Computed values

Q: What does r²SCAN give for kagome SnFe?
A: The imaginary part of the interband dielectric function at 3 eV is 8.5 and the imaginary part of the interband dielectric function at 5 eV is 13.

Task: estimate the r²SCAN result for CsCl-type ThAs.
Answer: imaginary part of the interband dielectric function at 0.5 eV 7.0, imaginary part of the interband dielectric function at 0.75 eV 9.2, imaginary part of the interband dielectric function at 1 eV 12, imaginary part of the interband dielectric function at 1.25 eV 14, imaginary part of the interband dielectric function at 1.5 eV 14 and imaginary part of the interband dielectric function at 2 eV 7.7

Task: estimate the r²SCAN result for tetragonal Au$_{3}$Sc$_{2}$La (P4/mmm, No. 123).
Answer: imaginary part of the interband dielectric function at 3 eV 7.6 and imaginary part of the interband dielectric function at 5 eV 7.9

Q: What does r²SCAN give for orthorhombic In$_{2}$AuPd$_{2}$ (Cmc2$_{1}$, No. 36)?
A: The imaginary part of the interband dielectric function at 0.5 eV is 85, the imaginary part of the interband dielectric function at 0.75 eV is 51, the imaginary part of the interband dielectric function at 1 eV is 29, the imaginary part of the interband dielectric function at 1.25 eV is 17, the imaginary part of the interband dielectric function at 1.5 eV is 16 and the imaginary part of the interband dielectric function at 2 eV is 13.

Q: What does r²SCAN give for orthorhombic Mg$_{2}$Y$_{3}$C (Cmmm, No. 65)?
A: The imaginary part of the interband dielectric function at 0.5 eV is 44, the imaginary part of the interband dielectric function at 0.75 eV is 30, the imaginary part of the interband dielectric function at 1 eV is 27, the imaginary part of the interband dielectric function at 1.25 eV is 25, the imaginary part of the interband dielectric function at 1.5 eV is 22 and the imaginary part of the interband dielectric function at 2 eV is 14.

Task: estimate the r²SCAN result for orthorhombic Ni$_{2}$Y$_{2}$Si$_{3}$ (Cmcm, No. 63).
Answer: imaginary part of the interband dielectric function at 0.5 eV 34, imaginary part of the interband dielectric function at 0.75 eV 27, imaginary part of the interband dielectric function at 1 eV 24, imaginary part of the interband dielectric function at 1.25 eV 28, imaginary part of the interband dielectric function at 1.5 eV 19 and imaginary part of the interband dielectric function at 2 eV 18

Q: What does r²SCAN give for orthorhombic In$_{9}$Mg$_{2}$Ca$_{3}$ (Immm, No. 71)?
A: The imaginary part of the interband dielectric function at 0.5 eV is 70, the imaginary part of the interband dielectric function at 0.75 eV is 36, the imaginary part of the interband dielectric function at 1 eV is 33, the imaginary part of the interband dielectric function at 1.25 eV is 30, the imaginary part of the interband dielectric function at 1.5 eV is 33 and the imaginary part of the interband dielectric function at 2 eV is 33.

Q: What does r²SCAN give for RhIr (C2/m)?
A: The imaginary part of the interband dielectric function at 3 eV is 25 and the imaginary part of the interband dielectric function at 5 eV is 6.2.

Q: What does r2SCAN+rVV10 give for monoclinic SnTeI$_{6}$ (C2/m, No. 12)?
A: The imaginary part of the interband dielectric function at 3 eV is 12 and the imaginary part of the interband dielectric function at 5 eV is 4.9.

Q: What does r²SCAN give for tetragonal RhZr$_{4}$Si (I422, No. 97)?
A: The imaginary part of the interband dielectric function at 3 eV is 14 and the imaginary part of the interband dielectric function at 5 eV is 9.9.

Q: What does r²SCAN give for tetragonal ZnCa$_{2}$Ba (P4mm, No. 99)?
A: The imaginary part of the interband dielectric function at 3 eV is 3.9 and the imaginary part of the interband dielectric function at 5 eV is 3.3.

Q: What does r²SCAN give for SmIr2Ge2 (P4/nmm)?
A: The imaginary part of the interband dielectric function at 0.5 eV is 40, the imaginary part of the interband dielectric function at 0.75 eV is 29, the imaginary part of the interband dielectric function at 1 eV is 39, the imaginary part of the interband dielectric function at 1.25 eV is 27, the imaginary part of the interband dielectric function at 1.5 eV is 24 and the imaginary part of the interband dielectric function at 2 eV is 16.

Q: What does r2SCAN+rVV10 give for monoclinic Bi$_{4}$Ca (C2/c, No. 15)?
A: The imaginary part of the interband dielectric function at 3 eV is 15 and the imaginary part of the interband dielectric function at 5 eV is 5.0.

Task: estimate the r²SCAN result for YMgPd5Si2 (P4/mmm).
Answer: imaginary part of the interband dielectric function at 3 eV 11 and imaginary part of the interband dielectric function at 5 eV 7.1

Q: What does r²SCAN give for tetragonal ZnCuCaSi$_{2}$ (I$\bar{4}$m2, No. 119)?
A: The imaginary part of the interband dielectric function at 3 eV is 19 and the imaginary part of the interband dielectric function at 5 eV is 7.4.

Q: What does r²SCAN give for Ti4ZnSbN2 (P-6m2)?
A: The imaginary part of the interband dielectric function at 0.5 eV is 72, the imaginary part of the interband dielectric function at 0.75 eV is 50, the imaginary part of the interband dielectric function at 1 eV is 47, the imaginary part of the interband dielectric function at 1.25 eV is 35, the imaginary part of the interband dielectric function at 1.5 eV is 25 and the imaginary part of the interband dielectric function at 2 eV is 21.

Task: estimate the r²SCAN result for tetragonal Sn$_{4}$Ag$_{3}$ScSr$_{2}$ (P$\bar{4}$m2, No. 115).
Answer: imaginary part of the interband dielectric function at 3 eV 12 and imaginary part of the interband dielectric function at 5 eV 5.2

Task: estimate the r²SCAN result for tetragonal Nb$_{2}$SrBaO$_{6}$ (P4/mmm, No. 123).
Answer: imaginary part of the interband dielectric function at 3 eV 0.55 and imaginary part of the interband dielectric function at 5 eV 1.9

Q: What does r²SCAN give for orthorhombic Pt$_{5}$NiMg$_{6}$ (Cmmm, No. 65)?
A: The imaginary part of the interband dielectric function at 0.5 eV is 15, the imaginary part of the interband dielectric function at 0.75 eV is 20, the imaginary part of the interband dielectric function at 1 eV is 24, the imaginary part of the interband dielectric function at 1.25 eV is 24, the imaginary part of the interband dielectric function at 1.5 eV is 23 and the imaginary part of the interband dielectric function at 2 eV is 16.

Q: What does r²SCAN give for monoclinic Cu$_{2}$Pd$_{3}$Mg$_{2}$ (C2/m, No. 12)?
A: The imaginary part of the interband dielectric function at 0.5 eV is 63, the imaginary part of the interband dielectric function at 0.75 eV is 25, the imaginary part of the interband dielectric function at 1 eV is 12, the imaginary part of the interband dielectric function at 1.25 eV is 10, the imaginary part of the interband dielectric function at 1.5 eV is 11 and the imaginary part of the interband dielectric function at 2 eV is 12.

Q: What does r²SCAN give for rhombohedral Mo$_{3}$VZr$_{2}$ (R$\bar{3}$m, No. 166)?
A: The imaginary part of the interband dielectric function at 3 eV is 22 and the imaginary part of the interband dielectric function at 5 eV is 14.

Q: What does r²SCAN give for AcIr3Ge2 (P6/mmm)?
A: The imaginary part of the interband dielectric function at 3 eV is 9.4 and the imaginary part of the interband dielectric function at 5 eV is 7.6.

Q: What does r²SCAN give for La5Si2B8 (P4/mbm)?
A: The imaginary part of the interband dielectric function at 0.5 eV is 38, the imaginary part of the interband dielectric function at 0.75 eV is 33, the imaginary part of the interband dielectric function at 1 eV is 22, the imaginary part of the interband dielectric function at 1.25 eV is 18, the imaginary part of the interband dielectric function at 1.5 eV is 16 and the imaginary part of the interband dielectric function at 2 eV is 14.

Task: estimate the r²SCAN result for tetragonal SnPd$_{3}$Sr$_{2}$Ge$_{4}$ (P$\bar{4}$m2, No. 115).
Answer: imaginary part of the interband dielectric function at 3 eV 9.9 and imaginary part of the interband dielectric function at 5 eV 7.1

Q: What does r²SCAN give for tetragonal Sn$_{3}$InPd$_{4}$Ba$_{2}$ (P$\bar{4}$m2, No. 115)?
A: The imaginary part of the interband dielectric function at 3 eV is 5.4 and the imaginary part of the interband dielectric function at 5 eV is 5.9.

Task: estimate the r2SCAN+U result for cubic FeZnBa$_{2}$O$_{6}$ (Fm$\bar{3}$m, No. 225).
Answer: imaginary part of the interband dielectric function at 0.5 eV 7.5, imaginary part of the interband dielectric function at 0.75 eV 2.5, imaginary part of the interband dielectric function at 1 eV 3.8, imaginary part of the interband dielectric function at 1.25 eV 6.3, imaginary part of the interband dielectric function at 1.5 eV 14 and imaginary part of the interband dielectric function at 2 eV 5.3

Q: What does r²SCAN give for orthorhombic Sc$_{4}$Se$_{2}$S (Cmmm, No. 65)?
A: The imaginary part of the interband dielectric function at 3 eV is 4.7 and the imaginary part of the interband dielectric function at 5 eV is 5.4.

Q: What does r²SCAN give for orthorhombic AuAg$_{3}$Ba$_{2}$ (Fmmm, No. 69)?
A: The imaginary part of the interband dielectric function at 3 eV is 4.8 and the imaginary part of the interband dielectric function at 5 eV is 4.0.

Task: estimate the r²SCAN result for Er2Al3Ge4 (Cmce).
Answer: imaginary part of the interband dielectric function at 0.5 eV 48, imaginary part of the interband dielectric function at 0.75 eV 37, imaginary part of the interband dielectric function at 1 eV 42, imaginary part of the interband dielectric function at 1.25 eV 45, imaginary part of the interband dielectric function at 1.5 eV 43 and imaginary part of the interband dielectric function at 2 eV 35

Task: estimate the r²SCAN result for ScCoIn5 (P4/mmm).
Answer: imaginary part of the interband dielectric function at 3 eV 18 and imaginary part of the interband dielectric function at 5 eV 9.0

Q: What does r²SCAN give for tetragonal AlCu (P4/mmm, No. 123)?
A: The imaginary part of the interband dielectric function at 0.5 eV is 33, the imaginary part of the interband dielectric function at 0.75 eV is 56, the imaginary part of the interband dielectric function at 1 eV is 56, the imaginary part of the interband dielectric function at 1.25 eV is 52, the imaginary part of the interband dielectric function at 1.5 eV is 45 and the imaginary part of the interband dielectric function at 2 eV is 27.

Q: What does r²SCAN give for Pd8InTe2 (C2/m)?
A: The imaginary part of the interband dielectric function at 0.5 eV is 55, the imaginary part of the interband dielectric function at 0.75 eV is 38, the imaginary part of the interband dielectric function at 1 eV is 38, the imaginary part of the interband dielectric function at 1.25 eV is 38, the imaginary part of the interband dielectric function at 1.5 eV is 33 and the imaginary part of the interband dielectric function at 2 eV is 21.